Calculated properties

We ran rev-vdW-DF2 on the step in which adsorbed RhCl(CO)<sub>2</sub> and adsorbed Si react to give adsorbed Rh(CO)<sub>2</sub> and adsorbed SiCl on Rh(100) (remark: a lower path, on which other bonds change too, may exist) and found that its r(Rh···Cl) of the scissile bond in the transition structure is 2.33 Å, its length of the forming Cl-Si bond in the transition state is 3.16 Å, its modulus of the imaginary harmonic frequency of the transition structure on a rigid slab is 60 cm-1, its transition-state net Bader charge of the adsorbate is 0.45 e and its ΔZPE‡ (forward) is 0.00 eV.
When the reaction SiCl<sub>4</sub>* → SiCl<sub>3</sub>* + Cl* on Si-terminated NbSi<sub>2</sub>(10-12) precovered with 6.5 CH<sub>3</sub> per nm² (1.53 nm² cell) is calculated with RPBE//rev-vdW-DF2 (remark: the surface itself rearranges; the barrier may be too high, as the path starts above the reactants' lowest state; may include a further rebuilding of the surface; the barrier may be too low, as DFT didn't follow the whole path; the reactant is unbound in this method, so this means little), the activation energy from the adsorbed reactant is 1.95 eV.
We ran r2SCAN on HSE06 geometries on the Ru<sub>Ga</sub> defect in GaN (charge -1, spin 2, about Cs symmetry) (remark: the ground state is unsure) and found that its total gallium spin population is 0.20 electrons, its total nitrogen spin population is 0.85 electrons and its total ruthenium spin population is 2.95 electrons.
We ran r2SCAN+rVV10 on the etch step (*Ge)3GeBr + HBr(g) → (*Ge)2GeBr2 + *GeH (HBr breaking the Ge-Ge back bond) on Ge(111) surface with each topmost Ge atom bonded to one H atom (1.25 nm² cell) and found that its Ge-Br distance at the transition state (a bond that the reaction forms) is 3.30 Å, its Ge-H distance at the transition state (a bond that the reaction forms) is 1.79 Å, its bromine–hydrogen separation in the transition state for the bond that breaks is 2.24 Å, its TS bond distance of the Ge–Ge bond cleaved in the reaction is 2.95 Å and its lower limit of the transition-state imaginary vibrational frequency is 325 cm-1.
We ran harmonic transition-state theory on rev-vdW-DF2 on Ru(cyclo[C(CHCH<sub>3</sub>)CHCHCHCHCH])(chd)* dissociation on Ru(0001) (forming Ru(chd)* + cyclo[C(CHCH<sub>3</sub>)CHCHCHCHCH]*) (chd: 1,3-cyclohexadiene) (remark: this method missed its lab check on barriers; an adsorbate's ring lies on the surface, and has nearly left its metal; the barrier may be too low, as DFT didn't follow the whole path) and found that its log10 of the forward rate constant in s⁻¹ at 200 °C is 8.3, its log10 of the forward rate constant in s⁻¹ at 300 °C is 9.0 and its log10 of the forward rate constant in s⁻¹ at 400 °C is 9.5.
We ran r2SCAN molecular dynamics on a primary knock-on selenium atom in WSe<sub>2</sub> (2H polytype, bonded to 3 W, 150-atom cell at 0 K, at r2SCAN+rVV10's lattice, kicked along [-0.18 -0.82 1 0.12], 50° from pointing at a bonded neighbour, on a line that passes 0.8 Å from the W atom 4.1 Å ahead, one trajectory after a recoil of 51.4 eV) and found that its instantaneous KE of the primary recoil (t = 6.07 fs) is 48.48 eV, its instantaneous KE of the primary recoil (t = 8.15 fs) is 46.30 eV, its instantaneous KE of the primary recoil (t = 12.47 fs) is 41.33 eV, its instantaneous KE of the primary recoil (t = 18.24 fs) is 34.75 eV, its instantaneous KE of the primary recoil (t = 27.93 fs) is 14.97 eV and its instantaneous KE of the primary recoil (t = 41.49 fs) is 6.80 eV.
When migration of Mg atoms through the bulk aluminum lattice is calculated with RPBE (remark: the same calculation in r2SCAN missed its lab check), the relative energy of substitutional Mg, referenced to the most stable Mg state there is 0.00 eV and the energy difference between the substitutional Mg–vacancy pair on Al sites and the most stable state of Mg there is 0.63 eV.
When the aqueous cleavage of the B-O bond of B(OH)2-OSi(OH)3 (a cluster model of borosilicate glass) by acid hydrolysis with H3O⁺ (2 further explicit waters, etchant at 1 mol/L, associative path) is calculated with PBE0-D3(BJ)/SMD//B3LYP-D4 (remark: this method missed its lab check; in ωB97M-V/SMD it lies below a neighboring minimum, so is no barrier from that side; a structure keeps a stray imaginary mode; probably too high, as the hydronium must stay beside the bond), the Gibbs free energy of the second transition state (H transfer) relative to the separated reactants at 25 °C is 59.5 kJ/mol.